LAK on r²SCAN geometries run on amorphous In-Ga-Zn oxide (In:Ga:Zn = 1:2:1), O atom (bonded to 2 In and 1 Ga; 3.90 Å from the defect) at interstitial H (charge +1; as a hydroxyl; nearest metals Ga at 2.5 Å, Zn at 2.5 Å, Zn at 2.6 Å, In at 2.8 Å and Ga at 3.0 Å) (remark: such values missed their lab check; a learned potential made the glass) finished: quadrupole coupling C_Q of ¹⁷O = 4.97 MHz
DFT-r2SCAN run on amorphous In-Ga-Zn oxide (In:Ga:Zn = 3:1:2), O atom (bonded to 1 In, 1 Ga and 1 Zn; 3.14 Å from the defect) at interstitial H (charge -1; as H on metal; nearest metals Zn at 1.6 Å, Zn at 1.8 Å, Zn at 3.0 Å, Zn at 3.6 Å and Ga at 3.7 Å) (remark: such values missed their lab check; a learned potential made the glass; usually not the lowest form at this charge; includes a lasting rearrangement of the glass) finished: quadrupole coupling C_Q of ¹⁷O = 5.29 MHz, field-gradient asymmetry η = 0.35
HSE06 on r²SCAN geometries run on amorphous In-Ga-Zn oxide (In:Ga:Zn = 2:1:1), O atom (bonded to 2 In and 2 Ga; 3.99 Å from the defect) at an O vacancy with one H 2.9 Å away (charge -1; as H on metal; the missing O was bonded to 2 In, 1 Ga and 1 Zn; the metals nearest to the vacant site are Ga at 1.6 Å, In at 1.9 Å, Zn at 2.3 Å, In at 2.3 Å and Zn at 3.0 Å) (remark: such values missed their lab check; a learned potential made the glass; it may ionize in a larger cell; metals trap two of the electrons, and in HSE06 such forms are almost never as stable as charge +1) finished: quadrupole coupling C_Q of ¹⁷O = -3.01 MHz
LAK on r²SCAN geometries run on amorphous In-Ga-Zn-O (In:Ga:Zn = 2:1:3), O atom (bonded to 3 In and 1 Ga; 2.76 Å from the defect) at interstitial H (charge -1; as a hydroxyl; nearest metals Zn at 2.4 Å, Ga at 2.4 Å, In at 2.6 Å, In at 2.8 Å and Zn at 3.0 Å) (remark: such values missed their lab check; a learned potential made the glass; metals trap two of the electrons, and in HSE06 such forms are almost never as stable as charge +1) finished: quadrupole coupling C_Q of ¹⁷O = -3.00 MHz
LAK on r²SCAN geometries run on amorphous In-Ga-Zn oxide (In:Ga:Zn = 10:1:1), O atom (bonded to 3 In and 1 Zn; 2.43 Å from the defect) at interstitial H (charge -1; as a hydroxyl; nearest metals In at 2.3 Å, Zn at 2.4 Å, In at 2.5 Å, In at 2.7 Å and In at 2.9 Å) (remark: such values missed their lab check; a learned potential made the glass; it may ionize in a larger cell; metals trap two of the electrons, and in HSE06 such forms are almost never as stable as charge +1; includes a lasting rearrangement of the glass) finished: quadrupole coupling C_Q of ¹⁷O = 2.71 MHz
LAK on r²SCAN geometries run on amorphous In-Ga-Zn oxide (In:Ga:Zn = 2:3:1), O atom (bonded to 1 In, 1 Ga and 1 Zn; 3.26 Å from the defect) at interstitial H (charge +1; as a hydroxyl; nearest metals Ga at 2.5 Å, In at 2.7 Å, In at 2.9 Å, Zn at 3.1 Å and Ga at 3.1 Å) (remark: such values missed their lab check; a learned potential made the glass) finished: quadrupole coupling C_Q of ¹⁷O = 4.08 MHz
LAK on r²SCAN geometries run on amorphous In-Ga-Zn-O (In:Ga:Zn = 1:1:2), O atom (bonded to 1 In, 1 Ga and 1 Zn at 1.81 to 2.15 Å), defect-free quenched configuration #7 (remark: such values missed their lab check; a learned potential made the glass) finished: quadrupole coupling C_Q of ¹⁷O = 4.15 MHz
DFT-r2SCAN run on amorphous indium-gallium oxide (1:2 In:Ga), O atom (bonded to 1 In and 2 Ga; 3.72 Å from the defect) at interstitial H (charge -1; as a hydroxyl; nearest metals Ga at 2.5 Å, In at 2.7 Å, Ga at 2.8 Å, Ga at 3.0 Å and In at 3.1 Å) (remark: such values missed their lab check; a learned potential made the glass; metals trap two of the electrons, and in HSE06 such forms are almost never as stable as charge +1) finished: quadrupole coupling C_Q of ¹⁷O = 5.62 MHz, field-gradient asymmetry η = 0.20
HSE06 on r²SCAN geometries run on amorphous In-Ga-Zn-O (In:Ga:Zn = 3:1:1), O atom (bonded to 1 In, 1 Ga and 1 Zn; 3.82 Å from the defect) at interstitial H (charge +1; as a hydroxyl; nearest metals In at 2.3 Å, In at 2.6 Å, In at 2.7 Å, In at 2.9 Å and In at 3.3 Å) (remark: such values missed their lab check; a learned potential made the glass; includes a lasting rearrangement of the glass) finished: quadrupole coupling C_Q of ¹⁷O = 5.80 MHz
LAK on r²SCAN geometries run on amorphous indium-gallium oxide (1:5 In:Ga), O atom (bonded to 3 Ga; 3.70 Å from the defect) (the higher in coupling of 2 such) at an O vacancy holding one H (charge -1; as H on metal; the missing O was bonded to 4 Ga; nearest metals Ga at 1.4 Å, Ga at 1.8 Å, Ga at 2.3 Å, Ga at 2.5 Å and Ga at 3.3 Å) (remark: such values missed their lab check; a learned potential made the glass; it may ionize in a larger cell; metals trap two of the electrons, and in HSE06 such forms are almost never as stable as charge +1) finished: quadrupole coupling C_Q of ¹⁷O = 5.38 MHz
r²SCAN with semicore states run on amorphous indium-zinc oxide (2:1 In:Zn), O atom (bonded to 4 In at 2.12 to 2.55 Å), defect-free quenched configuration #6 (remark: such values missed their lab check; a learned potential made the glass) finished: quadrupole coupling C_Q of ¹⁷O = 2.02 MHz
LAK on r²SCAN geometries run on amorphous Ga-Zn oxide (Ga:Zn = 5:1), O atom (of a hydroxyl; neighbours Ga at 1.93 Å (which has 4 O), Zn at 2.18 Å (3 O), Ga at 2.23 Å (5 O); H at 1.008 Å; 1.01 Å from the defect) at interstitial H (charge -1; as a hydroxyl; nearest metals Ga at 2.4 Å, Ga at 2.6 Å, Zn at 2.6 Å, Ga at 2.7 Å and Zn at 2.9 Å) (remark: such values missed their lab check; a learned potential made the glass; metals trap two of the electrons; includes a lasting rearrangement of the glass) finished: quadrupole coupling C_Q of ¹⁷O = -4.06 MHz, field-gradient asymmetry η = 0.34
LAK on r²SCAN geometries run on amorphous gallium-zinc oxide (2:1 Ga:Zn), O atom (bonded to 1 Ga and 2 Zn; 2.79 Å from the defect) at interstitial H (charge -1; as a hydroxyl; nearest metals Zn at 2.3 Å, Ga at 2.5 Å, Ga at 3.1 Å, Zn at 3.4 Å and Ga at 3.4 Å) (remark: such values missed their lab check; a learned potential made the glass; metals trap two of the electrons) finished: quadrupole coupling C_Q of ¹⁷O = 5.49 MHz
HSE06 on r²SCAN geometries run on amorphous indium-zinc oxide (1:2 In:Zn), O atom (bonded to 1 In and 3 Zn; 3.86 Å from the defect) at an O vacancy holding two H (charge +2; as one H on metal and a hydroxyl; the missing O was bonded to 1 In and 3 Zn; nearest metals Zn at 1.7 Å, In at 1.9 Å, Zn at 2.2 Å, Zn at 2.7 Å and In at 3.3 Å) (remark: such values missed their lab check; a learned potential made the glass) finished: quadrupole coupling C_Q of ¹⁷O = 3.84 MHz
HSE06 on r²SCAN geometries run on amorphous In-Ga oxide (In:Ga = 2:1), O atom (bonded to 2 In and 1 Ga; 2.92 Å from the defect) at an O vacancy (charge 0; the missing O was bonded to 2 In and 2 Ga; nearest metals Ga at 1.6 Å, Ga at 1.7 Å, In at 2.6 Å, In at 2.8 Å and Ga at 3.4 Å) (remark: such values missed their lab check; a learned potential made the glass; includes a lasting rearrangement of the glass) finished: quadrupole coupling C_Q of ¹⁷O = 5.50 MHz
r²SCAN with semicore states run on amorphous In-Ga-Zn oxide (In:Ga:Zn = 3:2:1), O atom (bonded to 2 In, 1 Ga and 1 Zn at 1.88 to 2.44 Å), defect-free, quenched sample 5 (remark: such values missed their lab check; a learned potential made the glass) finished: quadrupole coupling C_Q of ¹⁷O = -3.46 MHz
HSE06 on r²SCAN geometries run on amorphous InGaZnO4 (cooled at 270 K/ps), O atom (bonded to 3 In and 1 Zn; 3.14 Å from the defect) at an O vacancy with one H 3.0 Å away (charge -1; as H on metal; the missing O was bonded to 1 In, 1 Ga and 1 Zn; the metals nearest to the vacant site are Zn at 1.6 Å, In at 2.0 Å, Ga at 2.5 Å, Zn at 3.1 Å and Zn at 3.5 Å) (remark: such values missed their lab check; a learned potential made the glass; it may ionize in a larger cell; metals trap two of the electrons, and in HSE06 such forms are almost never as stable as charge +1; includes a lasting rearrangement of the glass) finished: quadrupole coupling C_Q of ¹⁷O = 1.36 MHz
r²SCAN with semicore states run on amorphous In-Ga-Zn-O (In:Ga:Zn = 1:4:1), O atom (bonded to 1 In and 2 Ga at 1.83 to 2.35 Å), defect-free quenched configuration #5 (remark: such values missed their lab check; a learned potential made the glass; the sign means little, as η is near 1) finished: quadrupole coupling C_Q of ¹⁷O = -4.50 MHz
LAK on r²SCAN geometries run on amorphous gallium-zinc oxide (1:2 Ga:Zn), O atom (bonded to 1 Ga and 2 Zn; 2.64 Å from the defect) at an O vacancy holding two H (charge +2; as one H on metal and a hydroxyl; the missing O was bonded to 1 Ga and 3 Zn; nearest metals Ga at 1.7 Å, Zn at 2.3 Å, Zn at 2.8 Å, Zn at 3.0 Å and Zn at 3.4 Å) (remark: such values missed their lab check; a learned potential made the glass) finished: quadrupole coupling C_Q of ¹⁷O = 4.04 MHz
HSE06 on r²SCAN geometries run on amorphous In-Ga-Zn-O (In:Ga:Zn = 1:1:4), O atom (neighbours Ga at 1.81 Å (which has 4 O), Ga at 1.85 Å (4 O), In at 2.52 Å (6 O); 2.66 Å from the defect) at interstitial H (charge -1; as H on metal; nearest metals Zn at 1.6 Å, Ga at 2.2 Å, Ga at 2.6 Å, Ga at 3.0 Å and Zn at 3.1 Å) (remark: such values missed their lab check; a learned potential made the glass; usually not the lowest form at this charge; includes a lasting rearrangement of the glass) finished: quadrupole coupling C_Q of ¹⁷O = 4.22 MHz, field-gradient asymmetry η = 0.70
DFT-r2SCAN run on amorphous indium-zinc oxide (1:5 In:Zn), O atom (bonded to 4 Zn; 2.72 Å from the defect) at interstitial H (charge -1; as a hydroxyl; nearest metals Zn at 2.4 Å, Zn at 2.4 Å, Zn at 2.4 Å, Zn at 2.6 Å and Zn at 2.7 Å) (remark: such values missed their lab check; a learned potential made the glass; metals trap two of the electrons, and in HSE06 such forms are almost never as stable as charge +1; includes a lasting rearrangement of the glass) finished: quadrupole coupling C_Q of ¹⁷O = -2.13 MHz, field-gradient asymmetry η = 0.76
HSE06 on r²SCAN geometries run on amorphous gallium-zinc oxide (1:1 Ga:Zn), O atom (bonded to 1 Ga and 2 Zn; 2.68 Å from the defect) at interstitial H (charge -1; as H on metal; nearest metals Ga at 1.6 Å, Zn at 1.7 Å, Zn at 2.7 Å, Ga at 2.7 Å and Ga at 3.2 Å) (remark: such values missed their lab check; a learned potential made the glass; usually not the lowest form at this charge; includes a lasting rearrangement of the glass) finished: quadrupole coupling C_Q of ¹⁷O = 4.56 MHz
DFT-r2SCAN run on amorphous gallium-zinc oxide (1:5 Ga:Zn), O atom (bonded to 4 Zn; 3.99 Å from the defect) at interstitial H (charge +1; as a hydroxyl; nearest metals Zn at 2.5 Å, Zn at 2.5 Å, Ga at 2.7 Å, Zn at 2.9 Å and Zn at 3.3 Å) (remark: such values missed their lab check; a learned potential made the glass; the sign means little, as η is near 1) finished: quadrupole coupling C_Q of ¹⁷O = 1.32 MHz, field-gradient asymmetry η = 0.97
HSE06 on r²SCAN geometries run on amorphous In-Ga-Zn-O (In:Ga:Zn = 1:3:6), O atom (bonded to 2 Ga and 1 Zn; 2.75 Å from the defect) at interstitial H (charge +1; as a hydroxyl; nearest metals Ga at 2.4 Å, Ga at 2.5 Å, Zn at 2.8 Å, In at 3.4 Å and Zn at 3.5 Å) (remark: such values missed their lab check; a learned potential made the glass) finished: quadrupole coupling C_Q of ¹⁷O = 5.30 MHz